r²SCAN run on Sc4HfN5 [I4/mmm], (001) surface finished: WF = 2.51 eV
r2SCAN+rVV10 run on MgHgCd2Se4 [#121] finished: heat of formation = -0.78 eV per atom
RPBE run on Cu8As3Se [#51], (001)-oriented surface, slab: large finished: hydrogen adsorption energy calculated with the RPBE functional = 0.10 eV, energy of adsorption of CO (GGA-RPBE) = -0.41 eV, ΔE_H* − ΔE_CO* from RPBE = 0.51 eV
RPBE run on LaRu2Si [#141], (001)-oriented surface finished: RPBE molecular adsorption energy of N2 = -0.66 eV